Computed values

| Formula | Symmetry | Case | Method | Quadrupole coupling constant of ⁶⁷Zn [MHz] | Integrated spin magnetization in the atom's Voronoi volume [electrons] |
|---|---|---|---|---|---|
| wurtzite ZnO | P63mc | Al on Zn's site next to a vacancy of Zn, charge +1, spin 1, about Cs symmetry, nucleus: Zn with 4 O at 1.94 to 2.00 Å, 2.0 Å from the atom with the most spin, mean of 2 alike, the higher in isotropic coupling's size of 2 such | DD-PBE0 on HSE06 geometries | 16.9 | 0.007 |